formula, system, functional, remark, "effective phonon energy ħΩ in charge state +2, along the +2/+1 configuration coordinate [meV]", structural relaxation energy of the q = +1 state from the atomic positions of the q = +2 state [eV], dimensionless Huang–Rhys coupling constant S for the defect relaxing in charge state +1 from its charge +2 geometry, "effective phonon energy ħΩ in charge state +1, along the +2/+1 configuration coordinate [meV]", free-to-bound emission linewidth at 0 K (electron capture in charge state +2) [eV]
m-HfO2, "cobalt substituting for hafnium (Co_Hf), net spin 3 μB at charge +2 and 2 μB at charge +1, in a metastable form at charge +2", DD-r²SCAN, the same atoms are lower as another defect; the spin is unsure; such values missed their lab check, 26, 1.34, 41, 28, 0.54